First-principles data

compound; space group; case; theory; average surface energy of the two slab faces [J m-2]; mean direction-averaged surface stress (tensile positive) [N/m]
(10-10) Zn3Pt2NiY3 surface; P-62m; top layer half a plane of Zn, then Pt and, on the other side, top layer half a plane of Zn, then YNiZn; r²SCAN; 1.34; 0.3